Computed values

* 4H-SiC, Zn_C, 4H polytype, hexagonal (h) C site, neutral, 2 unpaired electrons: r²SCAN + T-matrix (remark: not checked against measurements; leaves out scattering by the defect's spin or reorientation) frequency of resonant phonon scattering 3.9 THz
* zinc-blende BP, Sn_B, charge +1: HSE06 (partly with r²SCAN force constants) + T-matrix (remark: not checked against measurements; from a small supercell, whose images affect the defect strongly) frequency of resonant phonon scattering 3.7 THz
* alpha-Al2O3 (space group R-3c, #167), Nb_Al, charge +2: r²SCAN + T-matrix (remark: not checked against measurements; the defect's scattering is probably a little low; a weak resonance can come from the cell's size) frequency of resonant phonon scattering 4.3 THz
* cubic diamond (C), Mo_C, neutral, 2 unpaired electrons: HSE06 (partly with r²SCAN force constants) + T-matrix (remark: not checked against measurements; leaves out scattering by the defect's spin or reorientation; from a small supercell, whose images affect the defect strongly) frequency of resonant phonon scattering 5.3 THz